First-principles data

crystal & space group & method & result \\
\hline
C16H22ORu & P-1, no. 2 & r2SCAN+rVV10 & electron DOS effective mass 3.3 m_e; effective conduction band density of states (300 K) 1.5e+20 cm⁻³; energy separation to the next conduction band 0.13 eV; hole eff. mass 10 m_e; m*_DOS,h 7.7 m_e; hole effective density of states (Nv) at 300 K 5.3e+20 cm⁻³ \\
Tl2SrInI6 & R3, no. 146 & r2SCAN+rVV10 & electron DOS effective mass 8.6 m_e; effective conduction band density of states (300 K) 6.3e+20 cm⁻³; CB1–CB2 separation within the CBM spin channel 2.28 eV; hole eff. mass 7.3 m_e; m*_DOS,h 3.9 m_e; hole effective density of states (Nv) at 300 K 1.9e+20 cm⁻³ \\
C38H38O4 & P-1, no. 2 & r2SCAN+rVV10 & electron DOS effective mass 2.0 m_e; effective conduction band density of states (300 K) 7e+19 cm⁻³; energy separation to the next conduction band 0.14 eV; hole eff. mass 2.8 m_e; m*_DOS,h 3.7 m_e; hole effective density of states (Nv) at 300 K 1.8e+20 cm⁻³ \\
Sr4Nb2O9 & P-1, no. 2 & r2SCAN meta-GGA & electron DOS effective mass 2.2 m_e; effective conduction band density of states (300 K) 8.4e+19 cm⁻³; energy separation to the next conduction band 0.30 eV; hole eff. mass 20 m_e; m*_DOS,h 11 m_e; hole effective density of states (Nv) at 300 K 9.7e+20 cm⁻³ \\
Rb2LiCoF6 & Immm, no. 71 & r2SCAN+U & electron DOS effective mass 26 m_e; effective conduction band density of states (300 K) 3.3e+21 cm⁻³; CB1–CB2 separation within the CBM spin channel 0.15 eV; hole eff. mass 30 m_e; m*_DOS,h 19 m_e; hole effective density of states (Nv) at 300 K 2.1e+21 cm⁻³ \\
C8H8I2 & P21/c, no. 14 & r2SCAN+rVV10 & electron DOS effective mass 1.3 m_e; effective conduction band density of states (300 K) 3.7e+19 cm⁻³; energy separation to the next conduction band 0.26 eV; hole eff. mass 4.7 m_e; m*_DOS,h 8.5 m_e; hole effective density of states (Nv) at 300 K 6.2e+20 cm⁻³ \\
KH3As4O12 & P1 & r2SCAN meta-GGA & electron DOS effective mass 0.56 m_e; effective conduction band density of states (300 K) 1.1e+19 cm⁻³; energy separation to the next conduction band 1.31 eV; hole eff. mass 19 m_e; m*_DOS,h 20 m_e; hole effective density of states (Nv) at 300 K 2.3e+21 cm⁻³ \\
Cu3ZnW4O16 & P1, no. 1 & r2SCAN meta-GGA & electron DOS effective mass 13 m_e; effective conduction band density of states (300 K) 1.1e+21 cm⁻³; CB1–CB2 separation within the CBM spin channel 0.07 eV; hole eff. mass 6.3 m_e; m*_DOS,h 5.9 m_e; hole effective density of states (Nv) at 300 K 3.6e+20 cm⁻³ \\